First-principles data

crystal & case & functional & remark & result \\
\hline
ZrS2 on GaSe (antiparallel heterobilayer, AbbA CbA stacking) & stacking sequence read from the bottom up, capital letters denote anions, lattice-matched by strain & HSE06 on r2SCAN+rVV10 geometries & not checked against measurements & calculated band gap 1.2 eV \\
wurtzite AlN with Y on 16.7% of the cation sites & (0001) film at +3% biaxial strain, one quasi-random Al40Y8N48 cell, uniform polarization reversal through the layered hexagonal structure & HSE06 on r2SCAN+rVV10 geometries & - & calculated band gap (at the transition state) 3.2 eV \\
P42/nmc tetragonal Hf0.5Zr0.5O2, Ca on 3.12% of cation sites, compensating O vacancies on 1.56% of O sites & on a (111) polar-phase template at 0% epitaxial strain, in its own energetically favored orientation, one Zr16Hf15CaO63 quasirandom configuration & HSE06 on r2SCAN+rVV10 geometries & not checked against measurements & calculated band gap (counting any defect levels) 5.6 eV \\
rutile TiO2 & (110) film strained 25% of the way to the lattice of RuO2, space group Cmmm & DD-PBE0 on r2SCAN+rVV10 geometries & not checked against measurements; its symmetry isn't settled & calculated band gap 3.0 eV \\
superlattice of alternating (111) layers of perovskite SrTiO3 and SrSnO3 & sublayers of 1 and 1 cation planes, respectively, stress-free P21/c structure & DD-PBE0 on r2SCAN+rVV10 geometries & not checked against measurements & calculated band gap 5.1 eV \\
a parallel bilayer of SnSe2 in AbC AbC stacking & sites lettered from the bottom, anions in capitals & optB86b-vdW & not checked against measurements & calculated band gap 0.6 eV \\
Mg/Ti co-doped rocksalt GaN with 8.33% Mg and 8.33% Ti on the cation sites & unstressed, disorder represented by a single Ga40Mg4Ti4N48 quasirandom cell & r2SCAN+rVV10 & the same calculation in HSE06 missed its lab check & calculated band gap (counting any defect levels) 1.9 eV \\
monoclinic Hf0.5Zr0.5O2, space group P21/c, doped with lanthanum (6.25% of cation sites) and containing 1.56% compensating oxygen vacancies & on a (001) polar-phase template at +3% epitaxial strain, in its own energetically favored orientation, one Hf15Zr15La2O63 quasirandom configuration & r2SCAN+rVV10 & not checked against measurements & calculated band gap (counting any defect levels) 4.0 eV \\
180° domain wall on the (11-20) plane in wurtzite MgSe & (11-20) armchair IDB, ε_xx = ε_yy = -3% with z ∥ c & r2SCAN+rVV10 & not checked against measurements; small changes of the gap are unreliable & calculated band gap (of a single domain, on the supercell's k-mesh) 3.4 eV; calculated band gap (with the walls, on the supercell's k-mesh) 3.4 eV; valence band maximum referenced to the monodomain VBM -0.02 eV; conduction-band edge shift relative to a single domain 0.05 eV \\
P42/nmc tetragonal ZrO2, La on 12.5% of cation sites, compensating O vacancies on 3.12% of O sites & on a (001) polar-phase template at +2% epitaxial strain, in its own energetically favored orientation, one Zr28La4O62 quasirandom configuration & HSE06 on r2SCAN+rVV10 geometries & not checked against measurements; the tetragonal cell is distorted, and is tetragonal only on average & calculated band gap (counting any defect levels) 5.3 eV \\
polar o-HfO2 co-doped on the cation sublattice with Lu (6.25%) and Nb (6.25%) & unstressed, disorder represented by a single Hf28Lu2Nb2O64 quasirandom cell & r2SCAN+rVV10 & not checked against measurements & calculated band gap (counting any defect levels) 3.5 eV \\
noncentrosymmetric orthorhombic Pca2₁ polymorph of Hf0.5Zr0.5O2 & (111) epitaxial film, biaxial strain of +3%, alloy modelled by one Hf16Zr16O64 SQS, spatially uniform switching by oxygen transit through the metal planes, via Pbcm & HSE06 on r2SCAN+rVV10 geometries & - & calculated band gap (at the transition state) 5.5 eV \\